First-principles data

orthorhombic BeN2Ti4 (space group Cmcm, #63), vacancy: N / r²SCAN, with the LDA for the positron, unrelaxed / positron lifetime at the N vacancy 133 ps